Calculated properties

Crystal; Case; Functional; Remark; Minimum separation d_min between aluminum and fluorine atoms [Å]; Change in bond vectors far from the dopant atoms (mean) [Å]
free-standing slab model of the anatase (I41/amd) TiO2 (101) surface containing 6 cation layers; 2×1 cell, bare, Al–F codoped (1 Al for Ti, 1 F for O) per 39 Å² cell, dopants in the outermost cation layer; r2SCAN+rVV10; not checked against measurements; 1.81; 0.01